DFT results

Q: What does r2SCAN+rVV10 give for the reaction Ta-O + HF → Ta-F + H-O of one molecule with one Ta-O bond in Ta₂O₅ in the amorphous state (FS of the reaction at a single 2.01 Å bond chosen for low E_TS, 5 O around the attacked Ta and 3 Ta around the leaving O, its other bonds at 100° and 141° to this one) (remark: a learned potential made the glass; the attacked bond doesn't fully break)?
A: The attacked-Ta Bader charge is 3.01 e, the leaving O Bader charge is -1.33 e, the Bader charge on the F atom of the molecule is -0.69 e and the AIM charge on the hydrogen atom being transferred is 0.67 e.